Relaxed structures from a DFT study of RuCp2 adsorbed on AlN(0001), with OH on three in four of the top Al atoms and H2O on the rest

They can include metastable forms and reference structures, such as a clean host or a free molecule. Learned potentials proposed many of the starting structures, and made any amorphous part.

A slab (Al48C10H34N48O12Ru), relaxed in r2SCAN+rVV10 with the first 57 atoms held:
153
Lattice="10.7517 0 0 -5.3759 9.3113 0 0 0 32" pbc="T T F"
H 1.787 0.009 5.001
H -0.886 1.552 5
H 1.787 3.095 5.001
H 7.163 3.113 5
H 4.49 4.656 5.001
H 1.786 6.216 5.001
H 7.163 6.199 5.001
H -0.886 7.76 5.001
H 1.787 9.302 5.001
N 7.169 0.002 6.023
N 4.48 1.552 6.023
N 9.854 1.552 6.022
N 1.793 3.105 6.023
N 7.169 3.102 6.023
N -0.896 4.656 6.023
N 4.478 4.656 6.023
N -3.583 6.209 6.023
N 1.793 6.206 6.023
N -0.898 7.76 6.023
N 4.48 7.759 6.023
N -3.583 9.31 6.023
Al 3.62 0.064 6.588
Al 0.896 1.552 6.617
Al 6.199 1.552 6.587
Al 3.621 3.04 6.587
Al -1.756 3.167 6.588
Al 0.823 4.655 6.587
Al 6.272 4.655 6.618
Al -1.755 6.144 6.587
Al 3.62 6.271 6.587
Al 0.896 7.76 6.617
Al 6.199 7.759 6.587
Al 3.621 9.248 6.588
N 3.584 0 8.482
N 8.96 0 8.482
N 0.896 1.552 8.482
N 6.272 1.552 8.482
N -1.792 3.104 8.482
N 3.584 3.104 8.482
N 0.896 4.656 8.482
N 6.272 4.656 8.482
N -1.792 6.207 8.482
N 3.584 6.207 8.482
N -4.48 7.759 8.482
N 0.896 7.759 8.482
Al 1.792 0 9.071
Al 7.168 0 9.071
Al -0.896 1.552 9.071
Al 4.48 1.552 9.071
Al 1.792 3.104 9.071
Al 7.168 3.104 9.071
Al -0.896 4.656 9.071
Al 4.48 4.656 9.071
Al -3.584 6.207 9.071
Al 1.792 6.207 9.071
Al -0.896 7.759 9.071
Al 4.48 7.759 9.071
N 9.85 1.553 10.943
N 7.161 3.106 10.948
N -0.88 4.652 10.949
N 4.477 4.656 10.949
N 7.171 6.198 10.95
N 4.486 7.756 10.947
N 1.789 0.007 10.954
N 4.486 1.553 10.961
N 1.795 3.103 10.954
N 1.785 6.213 10.96
N -0.899 7.766 10.953
N 1.788 9.305 10.961
Al -4.474 7.755 11.547
Al 3.583 0.009 11.575
Al 0.883 1.562 11.562
Al 6.276 1.555 11.579
Al -1.795 3.111 11.558
Al 3.586 3.103 11.583
Al 0.908 4.652 11.593
Al 6.262 4.651 11.564
Al -1.778 6.198 11.553
Al 3.582 6.209 11.567
Al 0.884 7.757 11.583
Al 3.59 9.306 11.553
N 0.857 1.556 13.43
N 8.946 3.117 13.423
N 6.256 4.659 13.441
N -1.775 6.184 13.421
N 3.583 6.221 13.439
N -4.455 7.746 13.432
N 3.591 9.29 13.428
N 3.563 0.017 13.467
N 6.298 1.55 13.477
N 3.598 3.102 13.464
N 0.93 4.648 13.49
N 0.861 7.766 13.478
Al 1.765 0.014 13.99
Al 9.812 1.559 14.038
Al -3.565 6.188 13.966
Al 1.805 9.297 14.002
Al 4.493 1.552 14.099
Al 1.804 3.066 14.095
Al 7.173 3.128 14.068
Al -0.877 4.63 14.079
Al 4.465 4.673 14.07
Al 1.8 6.222 14.075
Al -0.942 7.751 14.072
Al 4.497 7.752 14.054
O 1.471 0.021 15.808
O 4.549 1.432 15.839
O 9.514 1.482 15.768
O 1.84 2.663 15.809
O 7.051 3.379 15.82
O -0.909 4.434 15.811
O 4.387 4.89 15.812
O -3.381 6.095 15.809
O 1.867 6.493 15.824
O -1.262 7.547 15.791
O 4.691 7.865 15.811
O 1.985 9.065 15.835
H -2.503 6.575 16.028
H 1.995 8.05 16.027
H -4.762 8.837 16.045
H 8.207 0.169 16.134
H 1.47 0.97 16.123
H 7.411 5.134 16.068
H -0.977 2.294 16.227
H 4.777 6.993 16.223
H 5.353 1.757 16.256
H 2.679 2.805 16.262
H 7.75 2.955 16.33
H 4.961 4.322 16.336
H -0.309 4.98 16.328
H 2.568 5.99 16.262
H -1.168 8.302 16.382
H 3.492 0.591 17.712
H 0.518 2.634 17.842
H -3.403 7.669 17.964
H 9.771 0.397 18.056
C 3.203 0.109 18.637
C 0.215 2.152 18.762
C -2.974 8.242 18.772
C 10.175 0.966 18.879
Ru 1.388 0.595 19.739
C 3.557 0.548 19.95
C 0.56 2.582 20.08
H 4.163 1.409 20.188
C -3.113 7.957 20.165
C 10.031 0.668 20.269
H 1.149 3.451 20.328
H -3.658 7.129 20.591
H 4.107 9.147 20.685
C -2.4 8.958 20.893
C -0.019 1.666 21.011
H -2.313 9.02 21.967
H 0.058 1.721 22.086

A slab (Al48C10H34N48O12Ru), relaxed in r2SCAN+rVV10 with the first 57 atoms held:
153
Lattice="10.7517 0 0 -5.3759 9.3113 0 0 0 32" pbc="T T F"
H 1.787 0.009 5.001
H -0.886 1.552 5
H 1.787 3.095 5.001
H 7.163 3.113 5
H 4.49 4.656 5.001
H 1.786 6.216 5.001
H 7.163 6.199 5.001
H -0.886 7.76 5.001
H 1.787 9.302 5.001
N 7.169 0.002 6.023
N 4.48 1.552 6.023
N 9.854 1.552 6.022
N 1.793 3.105 6.023
N 7.169 3.102 6.023
N -0.896 4.656 6.023
N 4.478 4.656 6.023
N -3.583 6.209 6.023
N 1.793 6.206 6.023
N -0.898 7.76 6.023
N 4.48 7.759 6.023
N -3.583 9.31 6.023
Al 3.62 0.064 6.588
Al 0.896 1.552 6.617
Al 6.199 1.552 6.587
Al 3.621 3.04 6.587
Al -1.756 3.167 6.588
Al 0.823 4.655 6.587
Al 6.272 4.655 6.618
Al -1.755 6.144 6.587
Al 3.62 6.271 6.587
Al 0.896 7.76 6.617
Al 6.199 7.759 6.587
Al 3.621 9.248 6.588
N 3.584 0 8.482
N 8.96 0 8.482
N 0.896 1.552 8.482
N 6.272 1.552 8.482
N -1.792 3.104 8.482
N 3.584 3.104 8.482
N 0.896 4.656 8.482
N 6.272 4.656 8.482
N -1.792 6.207 8.482
N 3.584 6.207 8.482
N -4.48 7.759 8.482
N 0.896 7.759 8.482
Al 1.792 0 9.071
Al 7.168 0 9.071
Al -0.896 1.552 9.071
Al 4.48 1.552 9.071
Al 1.792 3.104 9.071
Al 7.168 3.104 9.071
Al -0.896 4.656 9.071
Al 4.48 4.656 9.071
Al -3.584 6.207 9.071
Al 1.792 6.207 9.071
Al -0.896 7.759 9.071
Al 4.48 7.759 9.071
N 1.781 0.008 10.949
N 9.848 1.556 10.945
N 7.16 3.11 10.95
N 7.171 6.197 10.947
N 4.484 7.753 10.946
N 4.483 1.554 10.955
N 1.796 3.105 10.958
N -0.883 4.651 10.953
N 4.481 4.654 10.955
N 1.788 6.211 10.961
N -0.897 7.762 10.956
N 1.789 9.305 10.956
Al 3.575 0.01 11.548
Al 0.881 1.566 11.559
Al 6.276 1.556 11.569
Al 3.589 3.103 11.588
Al 8.95 3.111 11.567
Al 0.904 4.653 11.595
Al 6.268 4.657 11.585
Al -1.787 6.193 11.557
Al 3.586 6.206 11.572
Al 6.276 7.748 11.55
Al 0.892 7.757 11.572
Al 3.592 9.304 11.552
N 3.549 0.006 13.431
N 0.856 1.564 13.43
N 8.937 3.119 13.438
N -1.771 6.191 13.43
N 3.586 6.215 13.447
N -4.46 7.747 13.425
N 3.591 9.29 13.425
N 6.287 1.543 13.455
N 3.603 3.09 13.477
N 0.924 4.651 13.495
N 6.267 4.668 13.464
N 0.871 7.768 13.472
Al 1.752 0.012 13.964
Al 9.809 1.56 14.038
Al -0.93 7.757 13.976
Al 1.807 9.308 13.998
Al 4.49 1.526 14.077
Al 1.803 3.071 14.093
Al 7.156 3.118 14.091
Al -0.887 4.634 14.088
Al 4.477 4.668 14.087
Al -3.565 6.205 14.062
Al 1.807 6.22 14.078
Al 4.502 7.752 14.059
O 1.518 0.053 15.796
O 4.545 1.141 15.795
O 9.515 1.464 15.766
O 1.8 2.705 15.816
O 6.903 3.202 15.826
O -0.961 4.486 15.825
O 4.369 4.808 15.832
O -3.362 6.38 15.818
O 1.869 6.492 15.826
O -1.179 7.793 15.802
O 4.699 7.891 15.813
O 1.999 9.087 15.83
H -2.052 7.307 16.024
H 2.023 8.083 16.034
H -4.714 8.877 16.044
H 8.219 0.215 16.113
H 1.516 1.007 16.101
H -1.157 8.738 16.118
H -1.041 2.292 16.227
H -3.087 5.548 16.23
H 4.903 7.042 16.228
H 5.261 1.57 16.279
H 2.533 3.055 16.334
H 5.086 4.36 16.3
H -0.281 4.92 16.349
H 2.592 6.019 16.26
H 7.603 2.877 16.397
H 9.693 0.115 17.942
H 3.371 0.643 17.874
H 0.283 2.461 17.909
H -3.369 7.615 17.948
C 3.072 0.105 18.762
C 9.995 0.682 18.808
C -0.045 1.924 18.787
C -3.024 8.18 18.801
Ru 1.172 0.414 19.776
C 3.323 0.51 20.109
C 0.185 2.323 20.14
C 9.786 0.318 20.174
C -3.214 7.825 20.172
H 3.851 1.401 20.415
H 0.693 3.22 20.458
H -3.72 6.943 20.533
H 3.898 8.746 20.523
C -0.384 1.331 20.997
C -2.616 8.84 20.98
H -0.38 1.348 22.076
H -2.59 8.859 22.058

A slab (Al48C10H34N48O12Ru), relaxed in r2SCAN+rVV10 with the first 57 atoms held:
153
Lattice="10.7517 0 0 -5.3759 9.3113 0 0 0 32" pbc="T T F"
H 1.787 0.009 5.001
H -0.886 1.552 5
H 1.787 3.095 5.001
H 7.163 3.113 5
H 4.49 4.656 5.001
H 1.786 6.216 5.001
H 7.163 6.199 5.001
H -0.886 7.76 5.001
H 1.787 9.302 5.001
N 7.169 0.002 6.023
N 4.48 1.552 6.023
N 9.854 1.552 6.022
N 1.793 3.105 6.023
N 7.169 3.102 6.023
N -0.896 4.656 6.023
N 4.478 4.656 6.023
N -3.583 6.209 6.023
N 1.793 6.206 6.023
N -0.898 7.76 6.023
N 4.48 7.759 6.023
N -3.583 9.31 6.023
Al 3.62 0.064 6.588
Al 0.896 1.552 6.617
Al 6.199 1.552 6.587
Al 3.621 3.04 6.587
Al -1.756 3.167 6.588
Al 0.823 4.655 6.587
Al 6.272 4.655 6.618
Al -1.755 6.144 6.587
Al 3.62 6.271 6.587
Al 0.896 7.76 6.617
Al 6.199 7.759 6.587
Al 3.621 9.248 6.588
N 3.584 0 8.482
N 8.96 0 8.482
N 0.896 1.552 8.482
N 6.272 1.552 8.482
N -1.792 3.104 8.482
N 3.584 3.104 8.482
N 0.896 4.656 8.482
N 6.272 4.656 8.482
N -1.792 6.207 8.482
N 3.584 6.207 8.482
N -4.48 7.759 8.482
N 0.896 7.759 8.482
Al 1.792 0 9.071
Al 7.168 0 9.071
Al -0.896 1.552 9.071
Al 4.48 1.552 9.071
Al 1.792 3.104 9.071
Al 7.168 3.104 9.071
Al -0.896 4.656 9.071
Al 4.48 4.656 9.071
Al -3.584 6.207 9.071
Al 1.792 6.207 9.071
Al -0.896 7.759 9.071
Al 4.48 7.759 9.071
N 1.781 0.009 10.946
N 9.848 1.554 10.944
N 7.162 3.109 10.948
N -3.578 6.199 10.945
N 4.483 7.752 10.947
N 4.483 1.554 10.951
N 1.794 3.108 10.959
N -0.883 4.65 10.957
N 4.483 4.655 10.955
N 1.788 6.209 10.965
N -0.895 7.762 10.955
N 1.79 9.306 10.956
Al 3.575 0.01 11.544
Al 6.275 7.749 11.547
Al 0.881 1.566 11.559
Al 6.275 1.557 11.565
Al 3.589 3.103 11.581
Al 8.952 3.108 11.57
Al 0.901 4.654 11.605
Al 6.272 4.658 11.583
Al -1.786 6.195 11.559
Al 3.587 6.204 11.576
Al 0.894 7.759 11.574
Al 3.593 9.305 11.555
N 3.55 0.007 13.424
N 6.282 1.546 13.448
N 0.86 1.565 13.428
N 8.94 3.109 13.442
N -1.768 6.196 13.434
N -4.461 7.75 13.419
N 3.593 9.29 13.428
N 3.601 3.088 13.464
N 0.916 4.653 13.515
N 6.279 4.67 13.459
N 3.589 6.208 13.455
N 0.876 7.772 13.473
Al 1.754 0.011 13.96
Al 7.184 0.005 14
Al -0.926 7.763 13.977
Al 4.488 1.527 14.066
Al 9.817 1.554 14.051
Al 1.807 3.07 14.089
Al 7.157 3.111 14.087
Al -0.9 4.634 14.093
Al 4.486 4.659 14.08
Al -3.564 6.213 14.061
Al 1.811 6.223 14.091
Al 4.503 7.75 14.06
O 1.527 0.07 15.796
O 4.548 1.146 15.79
O 9.588 1.43 15.788
O 1.842 2.717 15.816
O 6.912 3.088 15.825
O -1.103 4.47 15.823
O 4.429 4.705 15.827
O -3.381 6.436 15.812
O 1.832 6.551 15.821
O -1.181 7.873 15.806
O 4.717 7.894 15.807
O 2.006 9.133 15.833
H -2.071 7.435 16.025
H 2.032 8.132 16.043
H -4.717 8.905 16.027
H 8.224 0.277 16.108
H 1.521 1.036 16.069
H -1.138 8.852 16.059
H 5.181 4.238 16.218
H -3.011 5.651 16.237
H 4.996 7.068 16.225
H 5.291 1.542 16.263
H -1.005 2.258 16.258
H 2.644 3.003 16.271
H 7.694 3.218 16.368
H 2.425 6.061 16.406
H -0.537 4.926 16.452
H 1.172 4.303 17.537
H 0.173 6.817 17.752
H 4.53 5.636 17.959
H 3.57 8.142 18.164
C 0.877 4.804 18.448
C 0.335 6.127 18.566
C 4.23 6.126 18.873
C 3.699 7.449 18.982
Ru 2.205 6.014 19.677
C 0.944 4.238 19.759
C 0.071 6.37 19.948
H 1.303 3.25 20.002
C 4.271 5.559 20.183
H 4.626 4.571 20.436
H -0.344 7.276 20.363
C 3.411 7.697 20.358
C 0.449 5.206 20.685
H 3.003 8.609 20.766
C 3.766 6.529 21.102
H 0.372 5.08 21.753
H 3.671 6.404 22.169

A slab (Al48C10H34N48O12Ru), relaxed in r2SCAN+rVV10 with the first 57 atoms held:
153
Lattice="10.7517 0 0 -5.3759 9.3113 0 0 0 32" pbc="T T F"
H 1.787 0.009 5.001
H -0.886 1.552 5
H 1.787 3.095 5.001
H 7.163 3.113 5
H 4.49 4.656 5.001
H 1.786 6.216 5.001
H 7.163 6.199 5.001
H -0.886 7.76 5.001
H 1.787 9.302 5.001
N 7.169 0.002 6.023
N 4.48 1.552 6.023
N 9.854 1.552 6.022
N 1.793 3.105 6.023
N 7.169 3.102 6.023
N -0.896 4.656 6.023
N 4.478 4.656 6.023
N -3.583 6.209 6.023
N 1.793 6.206 6.023
N -0.898 7.76 6.023
N 4.48 7.759 6.023
N -3.583 9.31 6.023
Al 3.62 0.064 6.588
Al 0.896 1.552 6.617
Al 6.199 1.552 6.587
Al 3.621 3.04 6.587
Al -1.756 3.167 6.588
Al 0.823 4.655 6.587
Al 6.272 4.655 6.618
Al -1.755 6.144 6.587
Al 3.62 6.271 6.587
Al 0.896 7.76 6.617
Al 6.199 7.759 6.587
Al 3.621 9.248 6.588
N 3.584 0 8.482
N 8.96 0 8.482
N 0.896 1.552 8.482
N 6.272 1.552 8.482
N -1.792 3.104 8.482
N 3.584 3.104 8.482
N 0.896 4.656 8.482
N 6.272 4.656 8.482
N -1.792 6.207 8.482
N 3.584 6.207 8.482
N -4.48 7.759 8.482
N 0.896 7.759 8.482
Al 1.792 0 9.071
Al 7.168 0 9.071
Al -0.896 1.552 9.071
Al 4.48 1.552 9.071
Al 1.792 3.104 9.071
Al 7.168 3.104 9.071
Al -0.896 4.656 9.071
Al 4.48 4.656 9.071
Al -3.584 6.207 9.071
Al 1.792 6.207 9.071
Al -0.896 7.759 9.071
Al 4.48 7.759 9.071
N 1.781 0.008 10.948
N 9.848 1.556 10.945
N 7.171 6.197 10.946
N 4.484 7.754 10.947
N 4.484 1.555 10.953
N 1.797 3.105 10.959
N 7.161 3.109 10.951
N -0.883 4.65 10.953
N 4.482 4.654 10.956
N 1.788 6.211 10.962
N -0.896 7.763 10.954
N 1.791 9.305 10.956
Al 3.575 0.011 11.544
Al 6.277 7.748 11.55
Al 0.88 1.565 11.561
Al 6.276 1.555 11.568
Al 3.59 3.103 11.588
Al 8.952 3.111 11.571
Al 0.904 4.653 11.596
Al 6.269 4.657 11.587
Al -1.787 6.194 11.555
Al 3.587 6.206 11.572
Al 0.894 7.758 11.572
Al 3.593 9.306 11.555
N 3.549 0.009 13.423
N 0.856 1.563 13.432
N 8.939 3.119 13.442
N -1.772 6.194 13.425
N 3.588 6.214 13.447
N -4.458 7.746 13.424
N 3.594 9.293 13.429
N 6.287 1.54 13.453
N 3.604 3.09 13.476
N 0.923 4.652 13.496
N 6.27 4.669 13.469
N 0.874 7.768 13.473
Al 1.755 0.011 13.963
Al -0.931 7.761 13.968
Al 1.81 9.308 14.001
Al 4.491 1.524 14.076
Al 9.81 1.562 14.052
Al 1.803 3.071 14.089
Al 7.155 3.115 14.089
Al -0.888 4.641 14.089
Al 4.478 4.667 14.088
Al -3.561 6.206 14.065
Al 1.808 6.219 14.076
Al 4.504 7.752 14.056
O 1.513 0.052 15.798
O 4.523 1.125 15.792
O 9.526 1.46 15.784
O 1.807 2.708 15.814
O 6.899 3.161 15.825
O -1.002 4.514 15.817
O 4.365 4.795 15.834
O -3.358 6.39 15.822
O 1.877 6.498 15.822
O -1.199 7.819 15.787
O 4.711 7.893 15.808
O 2.016 9.085 15.834
H -2.079 7.333 15.999
H 2.039 8.079 16.029
H -4.73 8.876 16.024
H 8.242 0.198 16.122
H 1.508 1.012 16.083
H -1.179 8.776 16.087
H -3.035 5.57 16.226
H 4.932 7.05 16.226
H 5.217 1.558 16.301
H -1.001 2.262 16.274
H 7.574 2.716 16.344
H 2.562 3.044 16.308
H 5.082 4.354 16.307
H 2.584 6.008 16.266
H -0.421 4.98 16.425
H 0.428 3.287 17.704
H 0.434 6.984 17.657
H 8.507 3.57 18.045
H -2.177 7.151 18.361
C -0.098 3.332 18.648
C 0.042 6.977 18.663
C -1.512 3.457 18.83
C -1.337 7.066 19.033
Ru -0.532 5.168 19.744
C 0.503 3.257 19.941
H 1.887 6.805 19.919
C 0.812 6.88 19.862
H 1.558 3.153 20.143
C -1.781 3.454 20.233
C -1.415 7.025 20.459
H 7.998 3.532 20.693
C -0.534 3.334 20.92
C -0.087 6.91 20.971
H -2.32 7.076 21.046
H -0.4 3.302 21.99
H 0.188 6.86 22.014

A slab (Al48C10H34N48O12Ru), relaxed in r2SCAN+rVV10 with the first 57 atoms held:
153
Lattice="10.7517 0 0 -5.3759 9.3113 0 0 0 32" pbc="T T F"
H 1.787 0.009 5.001
H -0.886 1.552 5
H 1.787 3.095 5.001
H 7.163 3.113 5
H 4.49 4.656 5.001
H 1.786 6.216 5.001
H 7.163 6.199 5.001
H -0.886 7.76 5.001
H 1.787 9.302 5.001
N 7.169 0.002 6.023
N 4.48 1.552 6.023
N 9.854 1.552 6.022
N 1.793 3.105 6.023
N 7.169 3.102 6.023
N -0.896 4.656 6.023
N 4.478 4.656 6.023
N -3.583 6.209 6.023
N 1.793 6.206 6.023
N -0.898 7.76 6.023
N 4.48 7.759 6.023
N -3.583 9.31 6.023
Al 3.62 0.064 6.588
Al 0.896 1.552 6.617
Al 6.199 1.552 6.587
Al 3.621 3.04 6.587
Al -1.756 3.167 6.588
Al 0.823 4.655 6.587
Al 6.272 4.655 6.618
Al -1.755 6.144 6.587
Al 3.62 6.271 6.587
Al 0.896 7.76 6.617
Al 6.199 7.759 6.587
Al 3.621 9.248 6.588
N 3.584 0 8.482
N 8.96 0 8.482
N 0.896 1.552 8.482
N 6.272 1.552 8.482
N -1.792 3.104 8.482
N 3.584 3.104 8.482
N 0.896 4.656 8.482
N 6.272 4.656 8.482
N -1.792 6.207 8.482
N 3.584 6.207 8.482
N -4.48 7.759 8.482
N 0.896 7.759 8.482
Al 1.792 0 9.071
Al 7.168 0 9.071
Al -0.896 1.552 9.071
Al 4.48 1.552 9.071
Al 1.792 3.104 9.071
Al 7.168 3.104 9.071
Al -0.896 4.656 9.071
Al 4.48 4.656 9.071
Al -3.584 6.207 9.071
Al 1.792 6.207 9.071
Al -0.896 7.759 9.071
Al 4.48 7.759 9.071
N 1.784 0.012 10.944
N 9.849 1.554 10.943
N -3.576 6.202 10.95
N 4.482 7.75 10.941
N 4.485 1.552 10.952
N 1.797 3.109 10.959
N 7.161 3.113 10.951
N -0.886 4.651 10.957
N 4.486 4.655 10.953
N 1.785 6.211 10.962
N -0.896 7.76 10.96
N 1.79 9.307 10.955
Al 3.576 0.01 11.548
Al -4.478 7.756 11.542
Al 3.593 9.302 11.549
Al 0.882 1.566 11.556
Al 6.277 1.559 11.569
Al 3.594 3.104 11.579
Al 8.951 3.107 11.571
Al 0.9 4.655 11.599
Al 6.272 4.662 11.589
Al -1.786 6.193 11.572
Al 3.584 6.202 11.569
Al 0.895 7.76 11.575
N 3.551 0.009 13.43
N 0.862 1.568 13.428
N 8.939 3.103 13.439
N 3.58 6.202 13.442
N -4.468 7.767 13.408
N 3.596 9.281 13.418
N 6.289 1.548 13.453
N 3.611 3.089 13.462
N 0.915 4.652 13.503
N 6.277 4.684 13.472
N -1.767 6.19 13.457
N 0.878 7.775 13.476
Al 1.756 0.013 13.966
Al 7.191 0.004 14.001
Al 9.816 1.547 14.039
Al 4.502 7.736 14.046
Al -0.922 7.765 13.986
Al 4.497 1.528 14.072
Al 1.811 3.079 14.064
Al 7.158 3.116 14.097
Al -0.895 4.62 14.11
Al 4.481 4.663 14.084
Al -3.562 6.23 14.065
Al 1.803 6.221 14.082
O 1.599 0.201 15.815
O 4.568 1.161 15.795
O 9.598 1.359 15.777
O 1.896 2.715 15.798
O 6.928 3.066 15.832
O -1.051 4.341 15.817
O 4.343 4.745 15.838
O -3.36 6.522 15.802
O 1.838 6.496 15.823
O 4.731 7.716 15.795
O -1.161 7.846 15.806
O 2.051 9.168 15.834
H 1.698 1.223 15.999
H -2.056 7.394 16.025
H 8.282 0.349 16.065
H 2.101 8.201 16.086
H -1.122 8.806 16.095
H -1.147 2.213 16.234
H 2.685 3.049 16.243
H 4.448 6.887 16.202
H 6.59 6.916 16.177
H -4.646 9.208 16.152
H 5.315 1.557 16.264
H 7.552 3.627 16.31
H 5.061 4.276 16.283
H 2.392 5.89 16.33
H -0.634 4.826 16.534
H 0.524 2.975 17.616
H 0.29 6.688 17.616
H -2.354 6.344 18.07
H 8.663 2.718 18.298
C 0.12 2.972 18.617
C -0.188 6.615 18.582
C -1.588 6.452 18.825
C -1.258 2.839 18.978
Ru -0.519 4.761 19.693
C 0.878 3.093 19.823
C 0.47 6.697 19.848
H 1.95 3.202 19.888
H 1.53 6.83 20.003
C -1.793 6.438 20.239
C -1.348 2.878 20.403
H -2.742 6.335 20.742
C -0.028 3.035 20.925
C -0.521 6.591 20.871
H 8.497 2.798 20.982
H -0.341 6.623 21.934
H 0.237 3.097 21.969

A slab (Al48C10H34N48O12Ru), relaxed in r2SCAN+rVV10 with the first 57 atoms held:
153
Lattice="10.7517 0 0 -5.3759 9.3113 0 0 0 32" pbc="T T F"
H 1.787 0.009 5.001
H -0.886 1.552 5
H 1.787 3.095 5.001
H 7.163 3.113 5
H 4.49 4.656 5.001
H 1.786 6.216 5.001
H 7.163 6.199 5.001
H -0.886 7.76 5.001
H 1.787 9.302 5.001
N 7.169 0.002 6.023
N 4.48 1.552 6.023
N 9.854 1.552 6.022
N 1.793 3.105 6.023
N 7.169 3.102 6.023
N -0.896 4.656 6.023
N 4.478 4.656 6.023
N -3.583 6.209 6.023
N 1.793 6.206 6.023
N -0.898 7.76 6.023
N 4.48 7.759 6.023
N -3.583 9.31 6.023
Al 3.62 0.064 6.588
Al 0.896 1.552 6.617
Al 6.199 1.552 6.587
Al 3.621 3.04 6.587
Al -1.756 3.167 6.588
Al 0.823 4.655 6.587
Al 6.272 4.655 6.618
Al -1.755 6.144 6.587
Al 3.62 6.271 6.587
Al 0.896 7.76 6.617
Al 6.199 7.759 6.587
Al 3.621 9.248 6.588
N 3.584 0 8.482
N 8.96 0 8.482
N 0.896 1.552 8.482
N 6.272 1.552 8.482
N -1.792 3.104 8.482
N 3.584 3.104 8.482
N 0.896 4.656 8.482
N 6.272 4.656 8.482
N -1.792 6.207 8.482
N 3.584 6.207 8.482
N -4.48 7.759 8.482
N 0.896 7.759 8.482
Al 1.792 0 9.071
Al 7.168 0 9.071
Al -0.896 1.552 9.071
Al 4.48 1.552 9.071
Al 1.792 3.104 9.071
Al 7.168 3.104 9.071
Al -0.896 4.656 9.071
Al 4.48 4.656 9.071
Al -3.584 6.207 9.071
Al 1.792 6.207 9.071
Al -0.896 7.759 9.071
Al 4.48 7.759 9.071
N 1.782 0.007 10.947
N 9.848 1.556 10.944
N 7.171 6.197 10.943
N 4.481 7.755 10.947
N 4.484 1.556 10.956
N 1.798 3.105 10.957
N 7.163 3.109 10.951
N -0.882 4.65 10.954
N 4.481 4.654 10.957
N 1.787 6.211 10.962
N -0.895 7.763 10.953
N 1.791 9.306 10.958
Al 3.577 0.011 11.545
Al 6.275 7.747 11.545
Al 0.881 1.565 11.556
Al 6.276 1.557 11.57
Al 3.589 3.104 11.592
Al 8.954 3.11 11.573
Al 0.905 4.652 11.596
Al 6.27 4.656 11.583
Al -1.787 6.195 11.552
Al 3.585 6.206 11.573
Al 0.893 7.759 11.572
Al 3.592 9.308 11.558
N 3.552 0.008 13.425
N 0.86 1.561 13.423
N 8.944 3.118 13.447
N -1.773 6.196 13.42
N -4.463 7.743 13.416
N 3.593 9.297 13.435
N 6.288 1.545 13.457
N 3.601 3.091 13.485
N 0.926 4.649 13.497
N 6.272 4.667 13.459
N 3.584 6.215 13.451
N 0.872 7.77 13.473
Al 1.754 0.006 13.95
Al 7.184 0 14.004
Al -0.932 7.759 13.976
Al 4.49 1.525 14.079
Al 9.82 1.562 14.057
Al 1.801 3.066 14.098
Al 7.16 3.119 14.089
Al -0.889 4.644 14.084
Al 4.483 4.67 14.086
Al -3.564 6.206 14.056
Al 1.804 6.219 14.075
Al 4.502 7.752 14.058
O 1.508 0.042 15.775
O 4.549 1.128 15.794
O 9.567 1.474 15.795
O 1.731 2.641 15.804
O 6.935 3.19 15.828
O -0.955 4.579 15.827
O 4.428 4.818 15.829
O -3.366 6.401 15.81
O 1.817 6.503 15.823
O -1.204 7.795 15.799
O 4.699 7.886 15.811
O 2.002 9.077 15.837
H 1.474 1.018 16.035
H -2.097 7.315 16.003
H 1.988 8.066 16.029
H -4.723 8.851 16.006
H 8.233 0.156 16.14
H -1.177 8.742 16.106
H -3.084 5.577 16.233
H 4.909 7.036 16.222
H 5.248 1.573 16.288
H -0.878 2.257 16.271
H 5.154 4.357 16.272
H -0.354 5.174 16.288
H 2.494 6.032 16.325
H 7.668 2.868 16.36
H 2.336 2.983 16.469
H 3.216 0.863 17.755
H 3.2 4.54 17.76
H 0.504 4.223 17.861
H 0.563 0.652 18.278
C 2.584 4.503 18.65
C 2.754 0.867 18.732
C 1.161 4.359 18.706
C 1.354 0.762 19.006
Ru 2.082 2.681 19.739
C 3.438 0.992 19.98
C 3.068 4.61 19.99
H 4.505 1.083 20.111
C 0.769 4.384 20.079
H 4.099 4.735 20.282
C 1.176 0.823 20.421
H -0.24 4.302 20.451
H 0.233 0.766 20.943
C 1.947 4.538 20.872
C 2.463 0.964 21.024
H 1.983 4.594 21.949
H 2.664 1.034 22.082
